First-principles data

formula, space group, case, measured, functional, remark, result
Ti3HfCN3, R3m, +1.5% biaxial strain in the (0001) plane, -, r2SCAN, -, volume 10.4 Å3/atom
BaAl2HfO6, P4/mmm, -, -, LDA, -, volume 10.1 Å3/atom
ScCoO3, P4mm, at 3 GPa, -, PBEsol, -, density of states N(E) averaged over approximately E_F ± 0.2 eV 0.538 states/eV per atom; spin polarization near the Fermi level -29.34 %; highest spin magnetic moment among all atomic sites 1.424 Bohr magnetons
HgZnTe2, P-4m2, -, -, PBEsol, -, E_f -0.27 eV per atom
CdZn2Se2Te, Imm2, -, -, PBEsol, -, E_f -0.32 eV per atom
TaSbBr, -, "freestanding sheet, at the lattice parameters of TaAsBr", -, MACE-MPA-0 (machine-learned potential), -, minimum optical phonon frequency ω_min at the Γ point (imaginary modes negative) 74.68 cm^-1
layered perovskite SRO214, -, "(001) biaxial strain, ε = +1.6%", -, PBE, -, density of states N(E) averaged over approximately E_F ± 0.2 eV 0.511 states/eV per atom; spin polarization near the Fermi level 3.55 %; highest spin magnetic moment among all atomic sites 0.706 Bohr magnetons; strain energy per atom 5.358 meV per atom; mean in-plane stress σ_∥ (positive = tensile) 3.086 GPa
CdMg2ZnO4, Amm2, "(001) biaxial strain, ε = +1.2%", -, PET-OMAD-S (machine-learned potential), -, strain energy per atom 1.943 meV per atom; mean in-plane stress σ_∥ (positive = tensile) 1.942 GPa
ZrCrN2, P-3m1, -, -, PET-OMat-S (machine-learned potential), not the ground state, G_H 121.2 GPa; Young's modulus E in the Hill approximation 306.5 GPa; elastic constant C11 359.1 GPa; elastic constant C12 100.9 GPa; elastic constant C13 149.5 GPa; elastic constant C33 457.2 GPa
willemite-II trisilicon tetranitride, -, -, Si3N4 (amorphous): band gap 5.0 eV (stoichiometric), PBE, -, calculated band-gap energy 4.03 eV
Mg6S3Te2Se, P31m, "(0001) biaxial strain, ε = +1%", -, PBE, -, cell parameter a 7.460 angstrom; cell parameter along the c axis 6.833 angstrom; D_calc 2.906 g/cm^3; average nearest-neighbour interatomic distance 2.543 angstrom; shortest Te–X distance (X in the first shell) 2.753 angstrom; d_max from Te to its first coordination shell 2.828 angstrom
BaSrZr2O6, Cmmm, -, -, PBE0, -, calculated E_g^dir 5.716 eV